Calculated properties

the gas-phase ligand-exchange reaction GeCl4 + GeH4 → GeHCl3 + GeH3Cl was studied in transition-state theory with Eckart tunneling on PBE0-D3(BJ)//ωB97X-D3(BJ) (remark: not checked against measurements), where its log₁₀[k_∞(100 °C)/(cm³ molec⁻¹ s⁻¹)] equals -36.5, its log₁₀[k_∞(200 °C)/(cm³ molec⁻¹ s⁻¹)] equals -31.5, its log₁₀[k_∞(300 °C)/(cm³ molec⁻¹ s⁻¹)] equals -28.2 and its log₁₀[k_∞(400 °C)/(cm³ molec⁻¹ s⁻¹)] equals -25.9.

Within transition-state theory with Eckart tunneling on CCSD(T)//ωB97X-D3(BJ), TiCl4 + PH3 → Ti(PH2)Cl3 + HCl (gas-phase protonolysis) (remark: the same calculation in ωB97M-V missed its lab check on rates; its basis overbinds saddles with such heavy atoms, so the barrier is probably too low) is found to have a log₁₀[k_∞(100 °C)/(cm³ molec⁻¹ s⁻¹)] of -35.0, a log₁₀[k_∞(200 °C)/(cm³ molec⁻¹ s⁻¹)] of -30.3, a log₁₀[k_∞(300 °C)/(cm³ molec⁻¹ s⁻¹)] of -27.1 and a log₁₀[k_∞(400 °C)/(cm³ molec⁻¹ s⁻¹)] of -24.9.

Within transition-state theory with Eckart tunneling on PBE0-D3(BJ)//ωB97X-D3(BJ), MoF5 + CH3OH → Mo(CH3O)F4 + HF (gas-phase protonolysis) (remark: the same calculation in ωB97M-V missed its lab check on rates; overstated, as the saddle lies below the reactants) is found to have a log₁₀[k_∞(100 °C)/(cm³ molec⁻¹ s⁻¹)] of -12.0, a log₁₀[k_∞(200 °C)/(cm³ molec⁻¹ s⁻¹)] of -12.5, a log₁₀[k_∞(300 °C)/(cm³ molec⁻¹ s⁻¹)] of -12.8 and a log₁₀[k_∞(400 °C)/(cm³ molec⁻¹ s⁻¹)] of -13.0.

the gas-phase protolysis Ni(acac)2 + HCOOH → Ni(HCOO)(acac) + Hacac (Hacac: acetylacetone (enol), acac: acetylacetonate) was studied in transition-state theory with Eckart tunneling on PW6B95-D3(BJ)//ωB97X-D3(BJ) (ωB97X-V for some structures) (remark: the same calculation in ωB97M-V missed its lab check on rates; a ground state's spin is unsure; overstated, as the saddle lies below the reactants; another path may be far faster), where its log₁₀[k_∞(100 °C)/(cm³ molec⁻¹ s⁻¹)] equals -16.4, its log₁₀[k_∞(200 °C)/(cm³ molec⁻¹ s⁻¹)] equals -16.1, its log₁₀[k_∞(300 °C)/(cm³ molec⁻¹ s⁻¹)] equals -15.9 and its log₁₀[k_∞(400 °C)/(cm³ molec⁻¹ s⁻¹)] equals -15.7.

the vapor-phase conversion of ZrCl4 to Zr(CH3CH(CH3)O)Cl3 by protonolysis with CH3CH(CH3)OH (byproduct HCl) was studied in transition-state theory with Eckart tunneling on r2SCAN-D4//ωB97X-D3(BJ) (remark: the same calculation in ωB97M-V missed its lab check on rates), where its log₁₀[k_∞(100 °C)/(cm³ molec⁻¹ s⁻¹)] equals -13.0, its log₁₀[k_∞(200 °C)/(cm³ molec⁻¹ s⁻¹)] equals -13.3, its log₁₀[k_∞(300 °C)/(cm³ molec⁻¹ s⁻¹)] equals -13.6 and its log₁₀[k_∞(400 °C)/(cm³ molec⁻¹ s⁻¹)] equals -13.7.

Within transition-state theory with Eckart tunneling on PW6B95-D3(BJ)//ωB97X-D3(BJ), Ta(NH2)Cl4 + NH3 → Ta(NH2)2Cl3 + HCl (gas-phase protonolysis) (remark: the same calculation in ωB97M-V missed its lab check on rates) is found to have a log₁₀[k_∞(100 °C)/(cm³ molec⁻¹ s⁻¹)] of -20.8, a log₁₀[k_∞(200 °C)/(cm³ molec⁻¹ s⁻¹)] of -19.2, a log₁₀[k_∞(300 °C)/(cm³ molec⁻¹ s⁻¹)] of -18.1 and a log₁₀[k_∞(400 °C)/(cm³ molec⁻¹ s⁻¹)] of -17.3.

the vapor-phase conversion of AlH(CH3)2 to Al(CH3C(O)O)(CH3)2 by protonolysis with CH3C(O)OH (byproduct H2) was studied in transition-state theory with Eckart tunneling on ωB97M-V//ωB97X-D3(BJ) (remark: this method missed its lab check on rates; in ωB97M-V at 300 °C it's limited by collisions, so only an upper bound; overstated, as the saddle lies below the reactants), where its log₁₀[k_∞(100 °C)/(cm³ molec⁻¹ s⁻¹)] equals -9.4, its log₁₀[k_∞(200 °C)/(cm³ molec⁻¹ s⁻¹)] equals -9.3, its log₁₀[k_∞(300 °C)/(cm³ molec⁻¹ s⁻¹)] equals -9.3 and its log₁₀[k_∞(400 °C)/(cm³ molec⁻¹ s⁻¹)] equals -9.3.

W(CH3O)F5 + CH3OH → W(CH3O)2F4 + HF (gas-phase protonolysis) was studied in transition-state theory with Eckart tunneling on r2SCAN-D4//ωB97X-D3(BJ) (remark: the same calculation in ωB97M-V missed its lab check on rates), where its log₁₀[k_∞(100 °C)/(cm³ molec⁻¹ s⁻¹)] equals -21.7, its log₁₀[k_∞(200 °C)/(cm³ molec⁻¹ s⁻¹)] equals -20.4, its log₁₀[k_∞(300 °C)/(cm³ molec⁻¹ s⁻¹)] equals -19.5 and its log₁₀[k_∞(400 °C)/(cm³ molec⁻¹ s⁻¹)] equals -18.8.

Within transition-state theory with Eckart tunneling on PW6B95-D3(BJ)//ωB97X-D3(BJ), the vapor-phase conversion of ZrCl4 to Zr(N(CH3)2)Cl3 by protonolysis with HN(CH3)2 (byproduct HCl) (remark: the same calculation in ωB97M-V missed its lab check on rates) is found to have a log₁₀[k_∞(100 °C)/(cm³ molec⁻¹ s⁻¹)] of -21.9, a log₁₀[k_∞(200 °C)/(cm³ molec⁻¹ s⁻¹)] of -20.1, a log₁₀[k_∞(300 °C)/(cm³ molec⁻¹ s⁻¹)] of -19.0 and a log₁₀[k_∞(400 °C)/(cm³ molec⁻¹ s⁻¹)] of -18.1.

the gas-phase protolysis WF4I2 + HI → WF3I3 + HF was studied in transition-state theory with Eckart tunneling on r2SCAN-D4//ωB97X-D3(BJ) (remark: the same calculation in ωB97M-V missed its lab check on rates), where its log₁₀[k_∞(100 °C)/(cm³ molec⁻¹ s⁻¹)] equals -29.8, its log₁₀[k_∞(200 °C)/(cm³ molec⁻¹ s⁻¹)] equals -26.3, its log₁₀[k_∞(300 °C)/(cm³ molec⁻¹ s⁻¹)] equals -24.0 and its log₁₀[k_∞(400 °C)/(cm³ molec⁻¹ s⁻¹)] equals -22.3.

Within transition-state theory with Eckart tunneling on PBE0-D3(BJ)//ωB97X-D3(BJ) (ωB97X-V for some structures), the vapor-phase conversion of WF6 to W(CH3C(O)O)F5 by protonolysis with CH3C(O)OH (byproduct HF) (remark: the same calculation in ωB97M-V missed its lab check on rates) is found to have a log₁₀[k_∞(100 °C)/(cm³ molec⁻¹ s⁻¹)] of -21.4, a log₁₀[k_∞(200 °C)/(cm³ molec⁻¹ s⁻¹)] of -20.0, a log₁₀[k_∞(300 °C)/(cm³ molec⁻¹ s⁻¹)] of -19.0 and a log₁₀[k_∞(400 °C)/(cm³ molec⁻¹ s⁻¹)] of -18.2.

the vapor-phase conversion of CoCl2 into CoH(OH)Cl2 via H2O oxidative addition was studied in transition-state theory with Eckart tunneling on CCSD(T)//ωB97X-D3(BJ) (remark: the same calculation in ωB97M-V missed its lab check on rates; a large T1 diagnostic; needs a change of spin, so may be far slower; may be far slower at low pressure; a path in another spin may be far faster; its basis overbinds saddles with such heavy atoms, so the barrier is probably too low), where its log_10(k_∞/cm³ molecule⁻¹ s⁻¹) at 100 °C on the doublet surface equals -44.0, its log_10(k_∞/cm³ molecule⁻¹ s⁻¹) at 200 °C on the doublet surface equals -37.3, its log_10(k_∞/cm³ molecule⁻¹ s⁻¹) at 300 °C on the doublet surface equals -32.9 and its log_10(k_∞/cm³ molecule⁻¹ s⁻¹) at 400 °C on the doublet surface equals -29.7.

Within transition-state theory with Eckart tunneling on ωB97M-V//ωB97X-D3(BJ), the gas-phase oxidative addition Ir(CH2CHCH2)(CO)2 + HI → IrH(CH2CHCH2)I(CO)2 (remark: this method missed its lab check on rates; overstated, as the saddle lies below the reactants; may be far slower at low pressure) is found to have a log₁₀[k_∞(100 °C)/(cm³ molec⁻¹ s⁻¹)] of -12.5, a log₁₀[k_∞(200 °C)/(cm³ molec⁻¹ s⁻¹)] of -12.8, a log₁₀[k_∞(300 °C)/(cm³ molec⁻¹ s⁻¹)] of -13.0 and a log₁₀[k_∞(400 °C)/(cm³ molec⁻¹ s⁻¹)] of -13.1.

Within transition-state theory with Eckart tunneling on PBE0-D3(BJ)//ωB97X-D3(BJ), the gas-phase oxidative addition RhCl(CO) + H2S → RhH(SH)Cl(CO) (remark: the same calculation in ωB97M-V missed its lab check on rates; in ωB97M-V at 300 °C it's limited by collisions, so only an upper bound; needs a change of spin, so may be far slower; another path, which needs no crossing of spins, may set the rate; overstated, as the saddle lies below the reactants; may be far slower at low pressure) is found to have a log10 of the high-pressure rate constant k_∞ (cm³ molecule⁻¹ s⁻¹) on the singlet potential energy surface at T = 100 °C of -9.4, a log10 of the high-pressure rate constant k_∞ (cm³ molecule⁻¹ s⁻¹) on the singlet potential energy surface at T = 200 °C of -9.3, a log10 of the high-pressure rate constant k_∞ (cm³ molecule⁻¹ s⁻¹) on the singlet potential energy surface at T = 300 °C of -9.3 and a log10 of the high-pressure rate constant k_∞ (cm³ molecule⁻¹ s⁻¹) on the singlet potential energy surface at T = 400 °C of -9.3.

Within transition-state theory with Eckart tunneling on r2SCAN-D4//ωB97X-D3(BJ), SiCl3F + HCl → SiCl4 + HF (gas-phase protonolysis) (remark: the same calculation in ωB97M-V missed its lab check on rates) is found to have a log₁₀[k_∞(100 °C)/(cm³ molec⁻¹ s⁻¹)] of -35.9, a log₁₀[k_∞(200 °C)/(cm³ molec⁻¹ s⁻¹)] of -31.1, a log₁₀[k_∞(300 °C)/(cm³ molec⁻¹ s⁻¹)] of -27.9 and a log₁₀[k_∞(400 °C)/(cm³ molec⁻¹ s⁻¹)] of -25.7.

the ligand exchange Pt(acac)2 + SiCl4 → Pt(acac)Cl + SiCl3OC(CH3)(CHC(CH3)(O)) in the gas phase (acac: acetylacetonate) was studied in transition-state theory with Eckart tunneling on PW6B95-D3(BJ)//ωB97X-D3(BJ) (remark: not checked against measurements), where its log₁₀[k_∞(100 °C)/(cm³ molec⁻¹ s⁻¹)] equals -31.7, its log₁₀[k_∞(200 °C)/(cm³ molec⁻¹ s⁻¹)] equals -28.3, its log₁₀[k_∞(300 °C)/(cm³ molec⁻¹ s⁻¹)] equals -26.0 and its log₁₀[k_∞(400 °C)/(cm³ molec⁻¹ s⁻¹)] equals -24.3.

Within transition-state theory with Eckart tunneling on ωB97M-V//ωB97X-D3(BJ), the vapor-phase protonolysis of Al(CH3CH(CH3)O)(CH3)2 with CH3CH2OH, yielding Al(CH3CH(CH3)O)(CH3CH2O)(CH3) + CH4 (remark: this method missed its lab check on rates; overstated, as the saddle lies below the reactants) is found to have a log₁₀[k_∞(100 °C)/(cm³ molec⁻¹ s⁻¹)] of -14.2, a log₁₀[k_∞(200 °C)/(cm³ molec⁻¹ s⁻¹)] of -14.6, a log₁₀[k_∞(300 °C)/(cm³ molec⁻¹ s⁻¹)] of -14.8 and a log₁₀[k_∞(400 °C)/(cm³ molec⁻¹ s⁻¹)] of -14.9.

Within transition-state theory with Eckart tunneling on ωB97M-V//ωB97X-D3(BJ), the vapor-phase conversion of WCl6 to W(CH3C(O)O)Cl5 by protonolysis with CH3C(O)OH (byproduct HCl) (remark: this method missed its lab check on rates; part of the path wasn't followed, so the barrier may be higher) is found to have a log₁₀[k_∞(100 °C)/(cm³ molec⁻¹ s⁻¹)] of -24.9, a log₁₀[k_∞(200 °C)/(cm³ molec⁻¹ s⁻¹)] of -22.7, a log₁₀[k_∞(300 °C)/(cm³ molec⁻¹ s⁻¹)] of -21.2 and a log₁₀[k_∞(400 °C)/(cm³ molec⁻¹ s⁻¹)] of -20.2.

Within transition-state theory with Eckart tunneling on ωB97M-V//ωB97X-D3(BJ), the gas-phase ligand exchange VOCl3 + SiH(CH3)3 → VH(O)Cl2 + SiCl(CH3)3 (remark: not checked against measurements) is found to have a log₁₀[k_∞(100 °C)/(cm³ molec⁻¹ s⁻¹)] of -25.0, a log₁₀[k_∞(200 °C)/(cm³ molec⁻¹ s⁻¹)] of -22.9, a log₁₀[k_∞(300 °C)/(cm³ molec⁻¹ s⁻¹)] of -21.5 and a log₁₀[k_∞(400 °C)/(cm³ molec⁻¹ s⁻¹)] of -20.4.

the gas-phase abstraction Mo((CH3)3CN)2(N(CH3)2)2 + H → Mo((CH3)3CN)2(CH3NCH2)(N(CH3)2) + H2 was studied in transition-state theory with Eckart tunneling on ωB97M-V//ωB97X-D3(BJ) (remark: not checked against measurements), where its log₁₀[k_∞(100 °C)/(cm³ molec⁻¹ s⁻¹)] equals -12.7, its log₁₀[k_∞(200 °C)/(cm³ molec⁻¹ s⁻¹)] equals -12.3, its log₁₀[k_∞(300 °C)/(cm³ molec⁻¹ s⁻¹)] equals -12.0 and its log₁₀[k_∞(400 °C)/(cm³ molec⁻¹ s⁻¹)] equals -11.8.

Within transition-state theory with Eckart tunneling on ωB97M-V//ωB97X-D3(BJ), AlH(CH3)Cl + HCl → AlHCl2 + CH4 (gas-phase protonolysis) (remark: this method missed its lab check on rates) is found to have a log₁₀[k_∞(100 °C)/(cm³ molec⁻¹ s⁻¹)] of -15.1, a log₁₀[k_∞(200 °C)/(cm³ molec⁻¹ s⁻¹)] of -14.7, a log₁₀[k_∞(300 °C)/(cm³ molec⁻¹ s⁻¹)] of -14.4 and a log₁₀[k_∞(400 °C)/(cm³ molec⁻¹ s⁻¹)] of -14.1.

Within transition-state theory with Eckart tunneling on r2SCAN-D4//ωB97X-D3(BJ), the gas-phase protolysis TaH3Cp2 + N2H4 → TaH2(NH2NH)Cp2 + H2 (remark: the same calculation in ωB97M-V missed its lab check on rates; part of the path wasn't followed, so the barrier may be higher) is found to have a log₁₀[k_∞(100 °C)/(cm³ molec⁻¹ s⁻¹)] of -40.6, a log₁₀[k_∞(200 °C)/(cm³ molec⁻¹ s⁻¹)] of -35.0, a log₁₀[k_∞(300 °C)/(cm³ molec⁻¹ s⁻¹)] of -31.3 and a log₁₀[k_∞(400 °C)/(cm³ molec⁻¹ s⁻¹)] of -28.7.

Within transition-state theory with Eckart tunneling on ωB97M-V//ωB97X-D3(BJ), B(CH3)3 + HBr → BBr(CH3)2 + CH4 (gas-phase protonolysis) (remark: this method missed its lab check on rates) is found to have a log₁₀[k_∞(100 °C)/(cm³ molec⁻¹ s⁻¹)] of -24.0, a log₁₀[k_∞(200 °C)/(cm³ molec⁻¹ s⁻¹)] of -21.7, a log₁₀[k_∞(300 °C)/(cm³ molec⁻¹ s⁻¹)] of -20.2 and a log₁₀[k_∞(400 °C)/(cm³ molec⁻¹ s⁻¹)] of -19.1.

GeCl3OCH3 + CH3OH → GeCl2(OCH3)2 + HCl (gas-phase protonolysis) was studied in transition-state theory with Eckart tunneling on PW6B95-D3(BJ)//ωB97X-D3(BJ) (remark: the same calculation in ωB97M-V missed its lab check on rates), where its log₁₀[k_∞(100 °C)/(cm³ molec⁻¹ s⁻¹)] equals -24.1, its log₁₀[k_∞(200 °C)/(cm³ molec⁻¹ s⁻¹)] equals -22.2, its log₁₀[k_∞(300 °C)/(cm³ molec⁻¹ s⁻¹)] equals -20.9 and its log₁₀[k_∞(400 °C)/(cm³ molec⁻¹ s⁻¹)] equals -20.0.

Within transition-state theory with Eckart tunneling on PW6B95-D3(BJ)//ωB97X-D3(BJ), Rh(CH3O)F5 + CH3OH → Rh(CH3O)2F4 + HF (gas-phase protonolysis) (remark: the same calculation in ωB97M-V missed its lab check on rates; spin-contaminated; a ground state's spin is unsure; needs a change of spin, so may be far slower; another path, which needs no crossing of spins, may set the rate; overstated, as the saddle lies below the reactants) is found to have a log₁₀ k_∞(100 °C) on the quartet PES (k_∞ in cm³ molecule⁻¹ s⁻¹) of -11.0, a log₁₀ k_∞(200 °C) on the quartet PES (k_∞ in cm³ molecule⁻¹ s⁻¹) of -11.4, a log₁₀ k_∞(300 °C) on the quartet PES (k_∞ in cm³ molecule⁻¹ s⁻¹) of -11.6 and a log₁₀ k_∞(400 °C) on the quartet PES (k_∞ in cm³ molecule⁻¹ s⁻¹) of -11.8.

the gas-phase abstraction Cu(dmap)2 + CH3 → Cu(CH3N(CH3)CHCH(CH3)O)(dmap) + CH4 (dmap: 1-dimethylamino-2-propoxide) was studied in transition-state theory with Eckart tunneling on PW6B95-D3(BJ)//ωB97X-D3(BJ) (remark: not checked against measurements), where its log₁₀[k_∞(100 °C)/(cm³ molec⁻¹ s⁻¹)] equals -32.4, its log₁₀[k_∞(200 °C)/(cm³ molec⁻¹ s⁻¹)] equals -28.4, its log₁₀[k_∞(300 °C)/(cm³ molec⁻¹ s⁻¹)] equals -25.8 and its log₁₀[k_∞(400 °C)/(cm³ molec⁻¹ s⁻¹)] equals -24.0.

the gas-phase oxidative addition RhCp + HF → RhHCpF was studied in transition-state theory with Eckart tunneling on PBE0-D3(BJ)//ωB97X-D3(BJ) (remark: the same calculation in ωB97M-V missed its lab check on rates; needs a change of spin, so may be far slower; may be far slower at low pressure), where its log10 of the high-pressure rate constant k_∞ (cm³ molecule⁻¹ s⁻¹) on the singlet potential energy surface at T = 100 °C equals -16.2, its log10 of the high-pressure rate constant k_∞ (cm³ molecule⁻¹ s⁻¹) on the singlet potential energy surface at T = 200 °C equals -15.5, its log10 of the high-pressure rate constant k_∞ (cm³ molecule⁻¹ s⁻¹) on the singlet potential energy surface at T = 300 °C equals -15.0 and its log10 of the high-pressure rate constant k_∞ (cm³ molecule⁻¹ s⁻¹) on the singlet potential energy surface at T = 400 °C equals -14.6.

Within transition-state theory with Eckart tunneling on PW6B95-D3(BJ)//ωB97X-D3(BJ), the gas-phase protolysis MoHCp(CO)3 + HI → MoHI(CO)3 + CpH (remark: the same calculation in ωB97M-V missed its lab check on rates) is found to have a log₁₀[k_∞(100 °C)/(cm³ molec⁻¹ s⁻¹)] of -32.2, a log₁₀[k_∞(200 °C)/(cm³ molec⁻¹ s⁻¹)] of -28.3, a log₁₀[k_∞(300 °C)/(cm³ molec⁻¹ s⁻¹)] of -25.7 and a log₁₀[k_∞(400 °C)/(cm³ molec⁻¹ s⁻¹)] of -23.9.

GeH(OH)3 + H2O → Ge(OH)4 + H2 (gas-phase protonolysis) was studied in transition-state theory with Eckart tunneling on CCSD(T)//ωB97X-D3(BJ) (remark: the same calculation in ωB97M-V missed its lab check on rates; its basis overbinds saddles with such heavy atoms, so the barrier is probably too low), where its log₁₀[k_∞(100 °C)/(cm³ molec⁻¹ s⁻¹)] equals -36.2, its log₁₀[k_∞(200 °C)/(cm³ molec⁻¹ s⁻¹)] equals -31.7, its log₁₀[k_∞(300 °C)/(cm³ molec⁻¹ s⁻¹)] equals -28.7 and its log₁₀[k_∞(400 °C)/(cm³ molec⁻¹ s⁻¹)] equals -26.5.

the gas-phase ligand-exchange reaction NiCl2 + SiH2I2 → NiClI + SiH2ClI was studied in transition-state theory with Eckart tunneling on CCSD(T)//ωB97X-D3(BJ) (remark: not checked against measurements; its basis overbinds saddles with such heavy atoms, so the barrier is probably too low), where its log₁₀[k_∞(100 °C)/(cm³ molec⁻¹ s⁻¹)] equals -15.2, its log₁₀[k_∞(200 °C)/(cm³ molec⁻¹ s⁻¹)] equals -15.0, its log₁₀[k_∞(300 °C)/(cm³ molec⁻¹ s⁻¹)] equals -14.8 and its log₁₀[k_∞(400 °C)/(cm³ molec⁻¹ s⁻¹)] equals -14.7.

Within transition-state theory with Eckart tunneling on ωB97M-V//ωB97X-D3(BJ), Sn(CH3)2(OH)2 + H2O → Sn(CH3)(OH)3 + CH4 (gas-phase protonolysis) (remark: this method missed its lab check on rates) is found to have a log₁₀[k_∞(100 °C)/(cm³ molec⁻¹ s⁻¹)] of -31.5, a log₁₀[k_∞(200 °C)/(cm³ molec⁻¹ s⁻¹)] of -28.0, a log₁₀[k_∞(300 °C)/(cm³ molec⁻¹ s⁻¹)] of -25.5 and a log₁₀[k_∞(400 °C)/(cm³ molec⁻¹ s⁻¹)] of -23.8.

the ligand-exchange reaction SiHCl3 + Si(CH3)3[N(CH3)2] → SiHCl2N(CH3)2 + SiCl(CH3)3 in the gas phase was studied in transition-state theory with Eckart tunneling on PBE0-D3(BJ)//ωB97X-D3(BJ) (remark: not checked against measurements; part of the path wasn't followed, so the barrier may be higher), where its log₁₀[k_∞(100 °C)/(cm³ molec⁻¹ s⁻¹)] equals -29.6, its log₁₀[k_∞(200 °C)/(cm³ molec⁻¹ s⁻¹)] equals -26.9, its log₁₀[k_∞(300 °C)/(cm³ molec⁻¹ s⁻¹)] equals -25.2 and its log₁₀[k_∞(400 °C)/(cm³ molec⁻¹ s⁻¹)] equals -23.9.